According to r2SCAN+rVV10//rev-vdW-DF2, atomic Al adlayer on Cu(111) (0.9 nm² cell) (remark: not checked against measurements) has an average formation energy per adsorbed species at 1.1 per square nanometre, referred to solid aluminum of 0.33 eV, an average formation energy per adsorbed species at 13.3 per square nanometre, referred to solid aluminum of -0.40 eV, an average formation energy per adsorbed species at 15.5 per square nanometre, referred to solid aluminum of -0.34 eV and an average formation energy per adsorbed species at 17.7 per square nanometre, referred to solid aluminum of -0.28 eV.
At the RPBE//rev-vdW-DF2 level, an adlayer of SiH on Si-terminated Mo3Si(110) (1.35 nm² cell) (remark: not checked against measurements; at best metastable in rev-vdW-DF2) shows a mean reaction energy per adsorbate for forming the adlayer from SiH4(g) and H2(g), at 14.8 nm⁻² of 0.23 eV.
At the RPBE//rev-vdW-DF2 level, atomic F adlayer on Mo(321) (1.11 nm² cell) shows an average formation energy per adsorbate at a coverage of 0.9 nm⁻², relative to gas-phase F2 of -4.37 eV, an average formation energy per adsorbate at a coverage of 3.6 nm⁻², relative to gas-phase F2 of -4.37 eV, an average formation energy per adsorbate at a coverage of 5.4 nm⁻², relative to gas-phase F2 of -4.30 eV, an average formation energy per adsorbate at a coverage of 7.2 nm⁻², relative to gas-phase F2 of -4.11 eV, an average formation energy per adsorbate at a coverage of 10.8 nm⁻², relative to gas-phase F2 of -3.87 eV and an average formation energy per adsorbate at a coverage of 16.2 nm⁻², relative to gas-phase F2 of -3.50 eV.
According to rev-vdW-DF2, an adlayer of atomic C on Si-terminated tetragonal MoSi2(112) (1.24 nm² cell) (remark: not checked against measurements; the surface itself rearranges) has a mean reaction energy per adsorbate for forming the adlayer from CH4(g) and H2(g), at 2.4 nm⁻² of 2.26 eV and a mean reaction energy per adsorbate for forming the adlayer from CH4(g) and H2(g), at 4.8 nm⁻² of 2.30 eV.
At the optB88-vdW//rev-vdW-DF2 level, a layer of O atoms adsorbed on Sc/Si-terminated ScSi(010) (lattice constants c < a < b) (1.16 nm² cell) (remark: not checked against measurements; the surface itself rearranges; the program warned about an electronic state; may be far too high, as forms that rebuild the surface were set aside) shows an average formation energy per adsorbate at a coverage of 15.5 nm⁻², relative to gas-phase O2 of -4.37 eV.
According to optB88-vdW//rev-vdW-DF2, an adlayer of Me-amd on Si-terminated CoSi2(111) (1.12 nm² cell, Me-amd: N,N'-dimethylacetamidinate) (remark: not checked against measurements) has a ΔE_f per adsorbate at θ = 0.9 nm⁻² (ref. CH4(g), NH3(g), H2(g)) of 2.93 eV, a ΔE_f per adsorbate at θ = 1.8 nm⁻² (ref. CH4(g), NH3(g), H2(g)) of 3.04 eV, a ΔE_f per adsorbate at θ = 2.7 nm⁻² (ref. CH4(g), NH3(g), H2(g)) of 3.17 eV and a ΔE_f per adsorbate at θ = 3.6 nm⁻² (ref. CH4(g), NH3(g), H2(g)) of 3.46 eV.
At the optB88-vdW//rev-vdW-DF2 level, Ru(10-11) bearing a Cp adlayer (1.59 nm² cell) (remark: not checked against measurements; a forced packing, past saturation) shows a mean reaction energy per adsorbate for forming the adlayer from CH4(g) and H2(g), at 4.4 nm⁻² of 4.63 eV.
According to rev-vdW-DF2, adsorbed C2H5 on the (111) surface of platinum (1.29 nm² cell) has a mean reaction energy per adsorbate for forming the adlayer from CH4(g) and H2(g), at 7.0 nm⁻² of 1.13 eV, a mean reaction energy per adsorbate for forming the adlayer from CH4(g) and H2(g), at 7.8 nm⁻² of 1.36 eV and a mean reaction energy per adsorbate for forming the adlayer from CH4(g) and H2(g), at 9.3 nm⁻² of 1.78 eV.
According to r2SCAN+rVV10//rev-vdW-DF2, atomic O overlayer on the Al-Co co-terminated (110) face of CoAl (0.91 nm² cell) (remark: not checked against measurements; the slab's lower magnetic state isn't used) has an average formation energy per adsorbate at a coverage of 1.1 nm⁻², relative to gas-phase O2 of -3.32 eV.
At the RPBE//rev-vdW-DF2 level, atomic C overlayer on the Al-Ru co-terminated (110) face of RuAl (1.01 nm² cell) (remark: not checked against measurements; the surface itself rearranges; at best metastable in rev-vdW-DF2) shows a mean reaction energy per adsorbate for forming the adlayer from CH4(g) and H2(g), at 11.8 nm⁻² of 2.88 eV.
At the optB88-vdW//rev-vdW-DF2 level, an ethylcyclopentadienyl (EtCp) adlayer on Rh(111) (1.57 nm² cell) (remark: not checked against measurements; a forced packing, past saturation) shows a mean reaction energy per adsorbate for forming the adlayer from CH4(g) and H2(g), at 3.8 nm⁻² of 5.89 eV.
At the r2SCAN+rVV10//rev-vdW-DF2 level, CH3C adlayer on Si-terminated Mo5Si3(110) (1.01 nm² cell) (remark: not checked against measurements; at best metastable in rev-vdW-DF2; a forced packing, past saturation) shows a mean reaction energy per adsorbate for forming the adlayer from CH4(g) and H2(g), at 10.9 nm⁻² of 2.64 eV and a mean reaction energy per adsorbate for forming the adlayer from CH4(g) and H2(g), at 11.9 nm⁻² of 2.98 eV.